DFT results

Crystal, Space group, Method, Remark, Formation enthalpy [eV/atom]
tetragonal Bi2SSc4Se, "I-4m2, tetragonal", r2SCAN+D3(BJ), -, -1.36
rhombohedral Hg3Mg4S6Se, "R3m, rhombohedral", PET-OMat-S (machine-learned potential), -, -0.84
V8Au, I4/mmm, MACE-MPA-0 (machine-learned potential), -, -0.02
hexagonal AsBi2Hf6, "P-62m, hexagonal", r2SCAN meta-GGA, -, -0.39
tetragonal Fe5Ga2Si, "I4/mmm, tetragonal", DFT (PBEsol), -, -0.28
tetragonal CCrHf4N4, "I4mm, tetragonal", SevenNet-l3i5 (machine-learned potential), -, -1.35
trigonal As3Ga3InSb, "P3m1, trigonal", PET-MAD-S 1.6 (machine-learned potential), -, -0.34
tetragonal AlCo2Ir2Ti2Zn, "P-4m2, tetragonal", MS0, doubtful: it includes the strain energy of another functional's geometry, -0.82
hexagonal AlC2SiW2, "P63/mmc, hexagonal", TM, -, 0.10
CaScAl6, P4/mmm, r2SCAN meta-GGA, -, -0.31
rhombohedral Br2ILi, "R-3m, rhombohedral", DFT (PBEsol), -, -0.96
NbSnPt2S8, P2/m, DFT-LDA, doubtful: it relaxed to a cell whose proportions differ from the given one's by over 8%, -0.74
orthorhombic CaS3SrZn, "Cmcm, orthorhombic", DFT (PBEsol), -, -1.70
rhombohedral Ga3N2Sb, "R3, rhombohedral", BLYP, doubtful: it includes the strain energy of another functional's geometry, 0.10
monoclinic ordered W0.25Mo0.75N, "C2/m, monoclinic", SevenNet-0 (machine-learned potential), -, -0.42
awaruite (FeNi3), -, r2SCAN-L, -, -0.09